r²SCAN+rVV10 predicts that PtSiBi in R3̄m has a ħω_p of 6.06 eV, an RMS Fermi velocity of 9.90 ×10⁵ m/s, a ρλ of 13.7 ×10⁻¹⁶ Ω m², a lowest Drude plasma frequency of 4.48 eV, a highest plasma frequency ωp in any direction of 6.71 eV and a resistivity–mean free path product along the best axis of 11.1 ×10⁻¹⁶ Ω m². r2SCAN meta-GGA predicts that Bi₂RhNi in P3̄m1 has a ħω_p of 6.05 eV, an RMS Fermi velocity of 6.92 ×10⁵ m/s, a ρλ of 9.86 ×10⁻¹⁶ Ω m², a lowest Drude plasma frequency of 4.98 eV, a highest plasma frequency ωp in any direction of 6.51 eV and a resistivity–mean free path product along the best axis of 8.52 ×10⁻¹⁶ Ω m². r2SCAN meta-GGA gives TiZr₂Se₄ in C2/m a ħω_p of 2.46 eV, an RMS Fermi velocity of 3.74 ×10⁵ m/s, a ρλ of 31.5 ×10⁻¹⁶ Ω m², a lowest Drude plasma frequency of 1.78 eV, a highest plasma frequency ωp in any direction of 2.76 eV and a resistivity–mean free path product along the best axis of 24.9 ×10⁻¹⁶ Ω m². r²SCAN+rVV10 predicts that InLa₂CaN in P4/mmm has a ħω_p of 1.81 eV, an RMS Fermi velocity of 3.41 ×10⁵ m/s, a ρλ of 54.1 ×10⁻¹⁶ Ω m², a lowest Drude plasma frequency of 1.73 eV, a highest plasma frequency ωp in any direction of 1.85 eV and a resistivity–mean free path product along the best axis of 52.0 ×10⁻¹⁶ Ω m². r²SCAN+rVV10 gives 2H-vanadium ditelluride a ħω_p of 1.68 eV, an RMS Fermi velocity of 2.76 ×10⁵ m/s, a ρλ of 54.7 ×10⁻¹⁶ Ω m², a lowest Drude plasma frequency of 1.50 eV, a highest plasma frequency ωp in any direction of 1.98 eV and a resistivity–mean free path product along the best axis of 52.6 ×10⁻¹⁶ Ω m². r2SCAN meta-GGA gives Ti4Ta2C3As3 in C2/c a ħω_p of 3.02 eV, an RMS Fermi velocity of 3.74 ×10⁵ m/s, a ρλ of 20.8 ×10⁻¹⁶ Ω m², a lowest Drude plasma frequency of 2.55 eV, a highest plasma frequency ωp in any direction of 3.24 eV and a resistivity–mean free path product along the best axis of 17.5 ×10⁻¹⁶ Ω m². r2SCAN meta-GGA predicts that NbZnBa₂O₆ in Fm3̄m has a ħω_p of 2.34 eV, an RMS Fermi velocity of 2.40 ×10⁵ m/s, a ρλ of 25.4 ×10⁻¹⁶ Ω m² and a degree of spin polarization of the current of -99 %. r2SCAN meta-GGA predicts that Al₅Au₂La in Immm has a ħω_p of 4.09 eV, an RMS Fermi velocity of 6.16 ×10⁵ m/s, a ρλ of 19.5 ×10⁻¹⁶ Ω m², a lowest Drude plasma frequency of 3.67 eV, a highest plasma frequency ωp in any direction of 4.76 eV and a resistivity–mean free path product along the best axis of 15.1 ×10⁻¹⁶ Ω m². r2SCAN meta-GGA predicts that half-Heusler SnPtMn in F4̄3m has a ħω_p of 6.38 eV, an RMS Fermi velocity of 7.39 ×10⁵ m/s, a ρλ of 9.89 ×10⁻¹⁶ Ω m² and a degree of spin polarization of the current of 43 %. r²SCAN+rVV10 predicts that Ta3Te4Se2 in C2/m has a ħω_p of 2.28 eV, an RMS Fermi velocity of 3.82 ×10⁵ m/s, a ρλ of 39.3 ×10⁻¹⁶ Ω m², a lowest Drude plasma frequency of 1.19 eV, a highest plasma frequency ωp in any direction of 3.40 eV and a resistivity–mean free path product along the best axis of 18.9 ×10⁻¹⁶ Ω m². r2SCAN meta-GGA predicts that AlAg₂Sr in R3̄m has a ħω_p of 5.95 eV, an RMS Fermi velocity of 8.50 ×10⁵ m/s, a ρλ of 12.8 ×10⁻¹⁶ Ω m², a lowest Drude plasma frequency of 3.01 eV, a highest plasma frequency ωp in any direction of 6.97 eV and a resistivity–mean free path product along the best axis of 9.72 ×10⁻¹⁶ Ω m². r2SCAN meta-GGA predicts that Mn₂CoNa₂S₆ in C2/m has a ħω_p of 1.16 eV, an RMS Fermi velocity of 1.86 ×10⁵ m/s, a ρλ of 73.0 ×10⁻¹⁶ Ω m², a lowest Drude plasma frequency of 0.79 eV, a highest plasma frequency ωp in any direction of 1.59 eV and a resistivity–mean free path product along the best axis of 43.8 ×10⁻¹⁶ Ω m².